compound, space group, theory, remark, result
(113) tetragonal LaCsTe4 surface, "P4/nbm, no. 125", r2SCAN+rVV10, -, surface energy per unit area 0.46 J m⁻²
orthorhombic Al2GaBeGeN5, "C222_1, no. 20", r²SCAN, -, ΔH_f -1.05 eV atom⁻¹
orthopyroxene MnGeO3, -, r2SCAN+U, -, shear modulus μ 46 GPa; modulus of elasticity in tension 119 GPa
A-site-ordered perovskite V4Cu3YO12, -, r²SCAN, -, B_0 237 GPa
(0001) rhombohedral AuMo2N surface, "R-3m, no. 166", the study of adsorption in HSE06 (starting from r2SCAN's structures), -, H adsorption energy (HSE06) 0.33 eV
Gd6CmO12, R-3, r²SCAN, -, B_0 141 GPa
monoclinic Cu5Li2Na3O6F2, "P2_1/m, no. 11", r²SCAN, the magnetic order is undecided, maximum on-site magnetic moment 0.60 μB; saturation magnetisation μ_0M_s 0.12 T; spin polarization ratio at the Fermi energy (absolute value) 80 %; energetic preference for ferromagnetism over the lowest-lying alternative ordering 0.0 meV per magnetic atom
orthorhombic VAlO4, "Cmcm, no. 63", r2SCAN+rVV10, -, atomic volume 10.6 Å³ per atom